We ran DD-PBE0 on HSE06 geometries on Y at an interstitial site (Yᵢ) in diamond cubic Si (charge 0, spin 3/2, about Td symmetry, nucleus: Si with 4 Si at 2.30 to 2.35 Å, 4.86 Å from the atom with the most spin, mean of 4 alike) (remark: the ground state is unsure; probably depends on the cell's size) and found that its net spin on the atom (in its Voronoi cell) is 0.014 electrons.
When a substitutional Ni impurity at the Hf site (Ni_Hf) in m-HfO₂ (charge +2, spin 1, about C1 symmetry, nucleus: Ni with 6 O at 1.84 to 2.01 Å, part of the defect, 1.94 Å from the atom with the most spin) is calculated with PBEsol on HSE06 geometries (remark: a lower, rearranged state exists), the net spin on the atom (in its Voronoi cell) is 0.010 electrons.
We ran r2SCAN on HSE06 geometries on the B–vacancy complex (B_Ge–V_Si) in zinc-blende Si₀.₅Ge₀.₅ (space group F4̄3m, cubic) (an ordered alloy, charge 0, spin 1/2, about Cs symmetry, nucleus: Ge with 4 Si at 2.40 to 2.41 Å, 3.95 Å from the atom with the most spin, mean of 2 alike) and found that its net spin on the atom (in its Voronoi cell) is 0.034 electrons.
We ran HSE06 on a substitutional O impurity at the As site (O_As) in cubic GaAs (charge 0, spin 1/2, about C3v symmetry, nucleus: Ga with 4 As at 2.45 to 2.46 Å, 4.05 Å from the atom with the most spin, mean of 3 alike) (remark: this charge is never the stable one) and found that its net spin on the atom (in its Voronoi cell) is 0.025 electrons, its net s spin on the atom (in its PAW sphere) is 0.008 electrons, its net p spin on the atom (in its PAW sphere) is 0.011 electrons and its net d spin on the atom (in its PAW sphere) is 0.003 electrons.
When the Si–O complex (Si_In–Oᵢ) in cubic In₂O₃ (charge 0, spin 1/2, on the In site with 6 O at a mean 2.19 Å, about C1 symmetry, nucleus: Si with 4 O at 1.62 to 1.68 Å, part of the defect, 3.49 Å from the atom with the most spin) is calculated with PBEsol on HSE06 geometries (remark: this charge is never the stable one), the net spin on the atom (in its Voronoi cell) is 0.009 electrons.
When H at an interstitial site (Hᵢ) in monoclinic ZrO₂ (charge 0, spin 1/2, about C1 symmetry, nucleus: Zr with 7 O at 2.13 to 2.26 Å and 1 H at 2.36 Å, with the most spin) is calculated with DD-PBE0 on HSE06 geometries (remark: this charge is never the stable one), the net spin on the atom (in its Voronoi cell) is 0.349 electrons.
We ran r2SCAN on HSE06 geometries on a substitutional Fe impurity at the Si site (Fe_Si) in beta-Si₃N₄ (charge -2, spin 2, about Cs symmetry, nucleus: Si with 4 N at 1.65 to 1.75 Å, 2.99 Å from the atom with the most spin) and found that its net spin on the atom (in its Voronoi cell) is 0.009 electrons.
We ran HSE06 on a missing Ga atom (V_Ga) in zinc-blende GaP (charge -1, spin 1, about C3v symmetry, nucleus: P with 4 Ga at 2.36 to 2.37 Å, 3.91 Å from the atom with the most spin, mean of 3 alike) and found that its net spin on the atom (in its Voronoi cell) is 0.028 electrons, its net s spin on the atom (in its PAW sphere) is 0.001 electrons and its net p spin on the atom (in its PAW sphere) is 0.017 electrons.